Calculated properties

With r²SCAN, we obtain for γ-zirconium monohydride a vibrational Helmholtz energy A_vib at 50 K of 128 meV atom⁻¹, a vibrational Helmholtz energy A_vib at 100 K of 126 meV atom⁻¹, a vibrational Helmholtz energy A_vib at 200 K of 116 meV atom⁻¹, a vibrational Helmholtz energy A_vib at 298 K of 99 meV atom⁻¹, a vibrational Helmholtz energy A_vib at 600 K of 24 meV atom⁻¹ and a vibrational Helmholtz energy A_vib at 1000 K of -119 meV atom⁻¹. With r²SCAN, we obtain for kesterite CZTSe [#82] a vibrational Helmholtz energy A_vib at 50 K of 25 meV atom⁻¹, a vibrational Helmholtz energy A_vib at 100 K of 20 meV atom⁻¹, a vibrational Helmholtz energy A_vib at 200 K of -3 meV atom⁻¹, a vibrational Helmholtz energy A_vib at 298 K of -38 meV atom⁻¹, a vibrational Helmholtz energy A_vib at 600 K of -187 meV atom⁻¹ and a vibrational Helmholtz energy A_vib at 1000 K of -445 meV atom⁻¹. Calculations on tetragonal MgCdSe2 [#115] with r²SCAN+rVV10 yield a vibrational Helmholtz energy A_vib at 50 K of 28 meV atom⁻¹, a vibrational Helmholtz energy A_vib at 100 K of 23 meV atom⁻¹, a vibrational Helmholtz energy A_vib at 200 K of 0.0 meV atom⁻¹, a vibrational Helmholtz energy A_vib at 298 K of -34 meV atom⁻¹, a vibrational Helmholtz energy A_vib at 600 K of -181 meV atom⁻¹ and a vibrational Helmholtz energy A_vib at 1000 K of -435 meV atom⁻¹. Calculations on H2SeO4 [P212121] with r²SCAN+rVV10 yield a vibrational Helmholtz energy A_vib at 50 K of 139 meV atom⁻¹, a vibrational Helmholtz energy A_vib at 100 K of 137 meV atom⁻¹, a vibrational Helmholtz energy A_vib at 200 K of 128 meV atom⁻¹, a vibrational Helmholtz energy A_vib at 298 K of 113 meV atom⁻¹, a vibrational Helmholtz energy A_vib at 600 K of 42 meV atom⁻¹ and a vibrational Helmholtz energy A_vib at 1000 K of -99 meV atom⁻¹.